elementary step Ti(CH3)Cl3(ads) + SiH3(ads) → Ti(CH3)Cl2(ads) + SiH3Cl(ads) on Si/Ti-terminated C54 TiSi2(131) (a < b < c axis setting)
functional: rev-vdW-DF2
remark: the barrier may be too low, as DFT didn't follow the whole path
stretched Ti-Cl bond length in the TS geometry (bond breaking): 3.26 Å
forming Cl-Si bond distance at the TS: 2.20 Å
magnitude of the TS imaginary frequency with the slab atoms held fixed: 61 cm^-1
net Bader charge on the adsorbate in the activated complex: -0.73 e
ZPE difference between transition state and initial state: 0.00 eV